At the transition-state theory on HSE06-D3(BJ)//r2SCAN+rVV10 level, MoF6 adsorbed on clean, unfunctionalized surface of amorphous HfO2 (1.19 nm² surface unit cell) (remark: not checked against measurements; a lower, reacted state exists; includes a rearrangement of the surface; one patch of a glass that a learned potential made) shows an activation energy for molecular desorption from the Arrhenius equation at 250 °C of 2.89 eV, a log10[k_des,mol (s⁻¹)] at 150 °C of -16.8, a log10[k_des,mol (s⁻¹)] at 250 °C of -10.2, a log10[k_des,mol (s⁻¹)] at 350 °C of -5.7 and a log10[k_des,mol (s⁻¹)] at 450 °C of -2.5.
According to rev-vdW-DF2//r2SCAN+rVV10, Si2Cl6 adsorbed on a full inhibitor layer of butanethiol (bound by BuSH → C4H9S* + ½ H2; 6.1 per nm²), less one molecule per cell, on bare W(110) (1.48 nm² cell) (remark: not checked against measurements; the reference layer relaxed to a lower form) has an energy change on adsorption of the intact molecule (negative if bound) of -0.46 eV.